Computed values

According to r2SCAN meta-GGA, Al3In2As5 (#5) has a mean electron effective mass of 0.09 m_e.

According to PET-OMat-S (machine-learned potential), GeSiO4 (#65) (remark: without LO-TO splitting) has a highest zone-center phonon frequency of 839 cm-1.

According to MACE-MPA-0 (machine-learned potential), cubic perovskite potassium bismuthate has a shear modulus (Hill average) of 51.00 GPa, a Young's modulus (Hill average) of 125.5 GPa, an elastic constant C11 of 182.7 GPa, an elastic constant C12 of 24.82 GPa, an elastic constant C44 of 37.79 GPa and a Poisson's ratio (Hill average) of 0.230.

According to GFN1-xTB (tight binding), cubic titanium disulfide (biaxial ε_∥ = +2.25%, (001) plane) (remark: without LO-TO splitting) has a highest zone-center phonon frequency of 329 cm-1.

At the DFT (PBE) level, NiCo3Si8 (#12) (biaxial ε_∥ = +3%, (100) plane) shows a volume of 13.4 Å³/atom.

At the DFT (PBE) level, Al3InO6 (#8) shows a lowest optical phonon at the zone centre (negative if imaginary) of 119.1 cm⁻¹.

According to SevenNet-0 (machine-learned potential), NbVAg2O6 (#225) has a bulk modulus of 181 GPa.

According to DFT (PBE), P2TaOsO8 (#82) has a net magnetic moment of 0.25 μB/atom.